Task: estimate the PET-OMat-S (machine-learned potential) result for trigonal ZrPt2Se3Te3 (P3m1) (remark: doubtful: it includes the strain energy of another functional's geometry).
Answer: enthalpy of formation -0.55 eV/atom

Task: estimate the r2SCAN meta-GGA result for orthorhombic WMo3N4 (Cmm2).
Answer: enthalpy of formation -0.36 eV/atom